Calculations on the removal of one surface atom as SiI4(g) on Si(111), with one H on each top Si atom, after replacing 7.8 H per nm² by I (1.15 nm² cell) with r2SCAN+rVV10 (remark: not checked against measurements; an upper bound) yield a removal energy (at the easiest site found, with any ligands taken from the surface) of 5.76 eV.